Calculated properties

compound	space group	functional	volume per atom [Å³/atom]
Mn₃CoP₃	No. 6	r2SCAN+rVV10	12